* c-In₂O₃, Na(In) defect, In site with C2 symmetry, charge state -2: DFT (PBEsol) on-site force constant of Na (softest direction) 3.5 eV/Å², on-site force constant of Na (intermediate direction) 5.2 eV/Å², on-site force constant of Na (stiffest direction) 6.0 eV/Å²